r2SCAN+D3(BJ) gives Ga7AlSe5S3 in P3m1 a calculated minimum direct energy gap of 1.735 eV.